Simulation summary

| crystal | case | theory | remark | result |
|---|---|---|---|---|
| W at the coherent Rh(111)/Ru(0001) interface | one impurity atom per 0.75 nm², near-coincidence match of 1:1 surface cells, in-plane rotation 0°, misfit accommodated by straining the ruthenium -0.6% and -0.6% | r²SCAN | not checked against measurements; an idealized interface, with no sites tried inside the Ru; the host has moments that may be an artifact; the conductor would break within itself first | segregation energy E$_{seg}$^surf for the Ru free surface exposed by fracture, measured from a substitutional bulk Rh site (< 0 if bound) 2.78 eV |
| chromium at the coincidence-lattice interface of rhodium (111) with the (0001) face of β-phase Si$_3$N$_4$ | one impurity atom per 1.56 nm², near-coincidence match of 25:3 surface cells, in-plane rotation 30°, misfit accommodated by straining Si$_3$N$_4$ 2% and 2% | r²SCAN | not checked against measurements; an idealized interface, with no sites tried inside the Si3N4; the host has moments that may be an artifact; the fracture surfaces are metastable | free-surface segregation energy in rhodium, solute on the Rh fracture surface, referenced to a bulk substitutional site (negative if bound) -0.30 eV |
| Ru at the Rh/TaN coincidence phase boundary, (111) plane of Rh against the N-terminated (0001) plane of WC-type TaN | one impurity atom per 1.00 nm², near-coincidence match of 16:13 surface cells, in-plane rotation 13.9°, misfit accommodated by straining TaN 1.5% and 1.5% | r²SCAN | not checked against measurements; an idealized interface, with no sites tried inside the TaN; the host has moments that may be an artifact; the fracture surfaces are metastable | free-surface segregation energy in rhodium, solute on the Rh fracture surface, referenced to a bulk substitutional site (negative if bound) -0.10 eV |
| Mo at the coincidence interface of Rh(111) with N-terminated wurtzite AlN(000-1) | one solute atom per 0.75 nm², matched at 4:3 surface cells, rotated by 30°, AlN strained by -0.1% and -0.1% | r²SCAN | not checked against measurements; an idealized interface, with no sites tried inside the AlN | free-surface segregation energy in rhodium, solute on the Rh fracture surface, referenced to a bulk substitutional site (negative if bound) -0.34 eV |
| Mg at the Rh(111)/TiN(111) coincidence interface with N-terminated TiN | one impurity atom per 1.00 nm², near-coincidence match of 16:13 surface cells, in-plane rotation 13.9°, misfit accommodated by straining TiN -0.4% and -0.4% | r²SCAN | not checked against measurements; an idealized interface, with no sites tried inside the TiN; the host has moments that may be an artifact | ΔE$_{seg}$ (free surface) for a solute moving from a bulk Rh substitutional site onto the TiN fracture surface, negative if bound -1.76 eV |